{"compound": "non-crystalline InGaZnO4", "system": "metal with a share of the trapped electrons at an O vacancy holding one H (charge -1; with two electrons trapped on metals)", "method": "LAK ΔSCF on r²SCAN geometries", "remark": "not checked against measurements; a learned potential made the glass; some sites may ionize in a larger cell; some sites include a lasting rearrangement of the glass; most sites are probably less stable than at charge +1", "intersite spread in the chemical shift of the Zn 2p photoelectron binding energy (1σ, restricted to the 19 sites where that atom is Zn) [eV]": 0.36}
{"compound": "the aqueous oxidation of the Ge-Sn bond of Ge(OH)3-SnH3 (a cluster model of GeSn) by H2O2", "system": "3 further explicit waters, etchant at 1 mol/L, multistep oxidation", "method": "ωB97M-V/C-PCM//B3LYP-D4", "remark": "this method missed its lab check", "complexation free energy at 25 °C (reactant complex minus separated reactants) [kJ mol⁻¹]": 17.1, "relative Gibbs free energy of TS1 (Ge-O bond forming and 3 H transfers, 25 °C, separated reactants set to zero) [kJ mol⁻¹]": 87.6, "ΔGIM relative to the sum of the isolated reactants (adduct intermediate, T = 25 °C) [kJ mol⁻¹]": 39.9, "ΔG(separated reactants → product complex) at 25 °C [kJ mol⁻¹]": -339.2}